r²SCAN predicts that Sr6MnN5 in P6_3/mcm has an absolute value of the nuclear quadrupole coupling constant of manganese of 9.65 MHz and a highest-frequency Mn NQR line of 2.89 MHz.
r2SCAN shifted to the HSE06 gap predicts that Li8Be5(BO3)6 in P-1 has a n(589 nm) at 38° from the b axis of 1.56, a refractive index n at 21° from [100] (λ = 589 nm) of 1.62 and a principal index of refraction at λ = 589 nm with vibration direction 54° from c of 1.62.
r²SCAN gives MnFeOTe in P2_1/m a ⟨q_Bader⟩(Mn) of 1.35 e, a ⟨q_Bader⟩(Fe) of 0.65 e, a ⟨q_Bader⟩(O) of -1.31 e and a ⟨q_Bader⟩(Te) of -0.69 e.
r²SCAN predicts that Yb2Pd3AuSi4 in P-4m2 has a spectral width of the hyperbolic regime of 0.00 eV and an absorptive part ε2 of the interband dielectric function averaged from 800 to 2500 nm of 38.
r²SCAN predicts that AgCdRhF6 in P4_2nm has an electron effective mass m* of 1.60 mₑ.
r²SCAN gives Nb4GaB in P4/mcc a R(450 nm) of 55 %, a R(550 nm) of 58 %, a R(633 nm) of 60 % and a R(650 nm) of 60 %.
r²SCAN predicts that La6AuZn5 in Immm has a shear modulus μ of 25.2 GPa, a Young's modulus (Y) of 65.2 GPa, a Poisson's ratio (μ) of 0.29, a theoretical density of 7.07 g/cm^3, a hydrostatic bulk modulus of 52.8 GPa and a universal anisotropy index (5G_V/GR + KV/KR − 6) of 0.52.
r²SCAN predicts that CaMg3Ag2 in P6/mmm has a calculated bandgap of 0.00 eV.
r2SCAN+rVV10 gives In4Bi5 in C2/m an imaginary part of the interband dielectric function at 3 eV of 3.3 and an imaginary part of the interband dielectric function at 5 eV of 2.0.
r2SCAN+rVV10 gives C4H4BrCu3N6 in P-1 a calculated bandgap of 2.27 eV.
r2SCAN+rVV10 gives Tl2Rh2USe6 in C2/m a thallium electric field gradient (Vzz) of -13.5 ×10²¹ V/m², a η of the EFG at Tl of 0.01, a rhodium electric field gradient (Vzz) of 0.46 ×10²¹ V/m² and a η of the EFG at Rh of 0.52.
r²SCAN predicts that Ti4Fe2O in Fd-3m has a ⟨q_Bader⟩(Ti) of 1.17 e, a ⟨q_Bader⟩(Fe) of -1.61 e and a ⟨q_Bader⟩(O) of -1.47 e.